First-principles data

Within r2SCAN, Mo2NbTi6 in P-3m1, trigonal is found to have a mean Bader charge (Ti) of 0.72 e, a mean Bader charge (Nb) of -1.61 e and a mean Bader charge (Mo) of -1.35 e.
Within r²SCAN+rVV10, C16H38I2N4O2 in P-1, triclinic is found to have a mean Bader charge (C) of 0.19 e, a mean Bader charge (H) of 0.15 e, a mean Bader charge (O) of -1.22 e, a mean Bader charge (N) of -1.20 e and a mean Bader charge (I) of -0.72 e.